DFT results

Formula & Space group & System & Method & Remark & Result \\
\hline
Cd$_8$S$_6$SeTe & Pm, no. 6 & - & TM & doubtful: it includes the strain energy of another functional's geometry & energy of mixing from Cd4S3Te and Cd4S3Se in the R3m structure 0.276 meV/atom \\
ClGdH$_2$O$_2$ & P2$_1$/m, no. 11 & neutral point defect $\mathrm{V_{Gd}}$, 24-atom supercell & HSE06 & - & computed gap between filled and empty levels 2.645 eV; net spin moment of the cell 22 μB; largest spin moment on one atom 6.851 μB \\
GeNiPd & P4/nmm, no. 129 & point defect $\mathrm{As_{Pd}}$, 1 in every 8 substituted & v2-sregTM & - & density of states within about 0.4 eV of the Fermi level 0.352 states/eV per atom \\
LiCaBi & Pnma & (100) surface, 15.4 Å film & r2SCAN+D3(BJ)-ATM & - & computed band gap 0.8 eV \\
In$_2$Mg$_6$Sr & P4/mmm, no. 123 & - & PBEsol & - & volume 25 Å³ per atom \\
LuPPt & P-6m2, no. 187 & (11-20) surface, thickness t = 10.1 Å & BLYP & - & density of states within about 0.2 eV of the Fermi level 0.343 states/eV per atom \\
PdSrTe & P-6m2, no. 187 & (11-20) surface, thickness t = 6.9 Å & r2SCAN+SOC & - & computed smallest direct gap 0.737 eV \\
S$_3$Se$_2$Te$_3$Zn$_8$ & Pm, no. 6 & point defect $\mathrm{P_{Se}}$ (site 2 of 2), 1 in every 4 substituted & PBEsol & - & substitution energy 1.4 eV \\